Computed values

PET-OMAD-S+D3(BJ) (machine-learned potential) run on rhombohedral AsSbSeTe₂ (R3m, #160) finished: enthalpy of formation = -0.12 eV/atom
RPBE run on orthorhombic NbTi₃Si₄ (Pmmm, #47) (remark: doubtful: it includes the strain energy of another functional's geometry) finished: enthalpy of formation = -0.44 eV/atom
MS2 run on trigonal In₂GaP₃ (P3m1, #156) (remark: doubtful: it includes the strain energy of another functional's geometry) finished: enthalpy of formation = -0.27 eV/atom
PET-OMAD-S (machine-learned potential) run on monoclinic YSc₂Al₃N₆ (C2/m, #12) finished: enthalpy of formation = -1.43 eV/atom
PBE+D3(BJ) run on tetragonal ordered InP₀.₅As₀.₅ (P4̄m2, #115) finished: enthalpy of formation = -0.17 eV/atom
PBE run on In5GaP6 (P-4m2) finished: enthalpy of formation = -0.25 eV/atom
optB86b-vdW run on C36 TaCo2 (P63/mmc) (remark: doubtful: it includes the strain energy of another functional's geometry) finished: enthalpy of formation = -0.25 eV/atom
MACE-MPA-0 (machine-learned potential) run on rhombohedral Fe₃CoNi (R3m, #160) finished: enthalpy of formation = 0.07 eV/atom